r2SCAN-D4//ωB97X-D3(BJ) predicts that the gas-phase dissociative ionization e⁻ + InMe2Br → InMeBr⁺ + CH3 + 2 e⁻ (remark: not checked against measurements) has a reaction threshold energy from thermochemistry at 0 K of 9.28 eV.
PBE0-D3(BJ)//ωB97X-D3(BJ) predicts that the gas-phase dissociative ionization e⁻ + Mo(NtBu)(NMe2) → Mo(NtBu) + NMe2⁺ + 2 e⁻ (remark: not checked against measurements; a ground state's spin is unsure; the ion is taken intact, though it has a lower isomer) has a reaction threshold energy from thermochemistry at 0 K of 12.39 eV.
ωB97M-V//ωB97X-D3(BJ) predicts that the gas-phase ion-pair formation e⁻ + ZnEt(OiPr) → ZnEt⁻ + OiPr⁺ (rearranged) + e⁻ (remark: not checked against measurements) has a reaction threshold energy from thermochemistry at 0 K of 8.53 eV.
r2SCAN-D4//ωB97X-D3(BJ) predicts that dissociative electron ionisation of an isolated TaOCl molecule giving neutral TaCl, O⁺ and 2 outgoing electrons (remark: not checked against measurements; a ground state's spin is unsure; lacks the spin-orbit correction) has a reaction threshold energy from thermochemistry at 0 K of 22.33 eV.
PBE0-D3(BJ)//ωB97X-D3(BJ) predicts that the gas-phase dissociative ionization e⁻ + Ti(vinyl)Cl3 → TiCl3 + C2H3⁺ + 2 e⁻ (remark: not checked against measurements) has a reaction threshold energy from thermochemistry at 0 K of 11.18 eV.
B2GP-PLYP-D3(BJ)//ωB97X-D3(BJ) gives dissociative electron ionisation of an isolated GeF$_{4}$ molecule giving neutral GeF$_{3}$, F⁺ and 2 outgoing electrons (remark: not checked against measurements) a reaction threshold energy from thermochemistry at 0 K of 22.65 eV.
ωB97M-V//ωB97X-D3(BJ) predicts that the gas-phase DEA reaction W(CF$_{3}$)Cl$_{5}$ + e⁻ → W(CF$_{3}$)Cl$_{4}$⁻ + Cl (remark: not checked against measurements; far from the other functionals) has a reaction threshold energy from thermochemistry at 0 K of -1.88 eV.
PBE0-D3(BJ)//ωB97X-D3(BJ) gives the gas-phase dissociative ionization e⁻ + MoO2MeCl → Mo(O)MeCl + O⁺ + 2 e⁻ (remark: not checked against measurements) a reaction threshold energy from thermochemistry at 0 K of 20.03 eV.
r2SCAN-D4//ωB97X-D3(BJ) predicts that the gas-phase dissociative ionization e⁻ + tBuBr → CH3CBr(CH2)CH3 + H⁺ + 2 e⁻ (parent molecule: tert-butyl bromide) has a reaction threshold energy from thermochemistry at 0 K of 17.58 eV.
PBE0-D3(BJ)//ωB97X-D3(BJ) predicts that the gas-phase dissociative ionization e⁻ + SiF(OMe)2 → Si(OMe)2 + F⁺ + 2 e⁻ (remark: not checked against measurements) has a reaction threshold energy from thermochemistry at 0 K of 21.96 eV.
B2GP-PLYP-D3(BJ)//ωB97X-D3(BJ) gives the gas-phase dissociative ionization e⁻ + SnMe3(SiH3) → SnMe3⁺ + SiH3 + 2 e⁻ (remark: not checked against measurements) a reaction threshold energy from thermochemistry at 0 K of 9.17 eV.
ωB97M-V//ωB97X-D3(BJ) predicts that the gas-phase dissociative ionization e⁻ + SiHMe(OEt) → SiMe(OEt) + H⁺ + 2 e⁻ (remark: not checked against measurements) has a reaction threshold energy from thermochemistry at 0 K of 15.58 eV.
PBE0-D3(BJ)//ωB97X-D3(BJ) predicts that non-resonant production of the fragment ion pair Ru⁺ + OH⁻ by electron impact on gaseous Ru(OH) (remark: not checked against measurements; an atom's spin-orbit lowering may be too small) has a reaction threshold energy from thermochemistry at 0 K of 8.92 eV.
PBE0-D3(BJ)//ωB97X-D3(BJ) predicts that the gas-phase dipolar dissociation e⁻ + MnBr(CO)$_{3}$ → MnBr(CO)$_{2}$⁻ + CO⁺ + e⁻ (remark: not checked against measurements; the double hybrid and the other functionals disagree; a ground state's spin is unsure) has a reaction threshold energy from thermochemistry at 0 K of 12.92 eV.
r2SCAN-D4//ωB97X-D3(BJ) predicts that dissociative electron ionisation of an isolated ZrF$_{2}$Cl$_{2}$ molecule giving neutral ZrFCl$_{2}$, F⁺ and 2 outgoing electrons (remark: not checked against measurements) has a reaction threshold energy from thermochemistry at 0 K of 24.11 eV.
ωB97M-V//ωB97X-D3(BJ) gives the MoBr + Br⁻ channel of DEA to gaseous MoBr$_{2}$ (remark: not checked against measurements) a reaction threshold energy from thermochemistry at 0 K of -0.01 eV.